DFT results

Al5As4Sb (Imm2) by vdW-DF-cx -> me* 0.32 m_0
Zn3S2Se (R3m) by HSE12s -> me* 0.19 m_0
KGeBiI6 (P312) by r2SCAN -> me* 0.56 m_0
K₂RuO₂F₄ (C2/m) by r2SCAN (remark: doubtful) -> me* 6.14 m_0